{"compound": "YInS2", "space_group": "R3m, No. 160", "method": "r2SCAN and r2SCAN+rVV10", "remark": "signs depend on the cell's orientation", "Pockels coefficient (r33) [pm/V]": 14.3, "Pockels coefficient (r22) [pm/V]": -9.36, "Pockels coefficient (r13) [pm/V]": 3.54, "Pockels coefficient (r51) [pm/V]": -1.82}